Calculated properties

- face-centered cubic aluminum(111) slab, film thickness 11.5 Å: WC (remark: doubtful: it includes the strain energy of another functional's geometry) surface formation energy 0.93 J/m²; vs measured: Al (Fm-3m): mean surface energy = 1.14 J/m² (at 23-32% of melting temperature, possibly oxidized surface, void annealing)
- monoclinic GaAlO₃(100) slab, film thickness 11.8 Å: PBE VBM depth below vacuum 6.81 eV